{"compound": "GaN", "system": "Fe-on-Ga substitution next to a S-on-N substitution, +1 charge state, C_3v configuration", "method": "HSE06 at r2SCAN's lattice", "average S–Ga bond length over 3 bonds to the defect S [angstrom]": 2.255}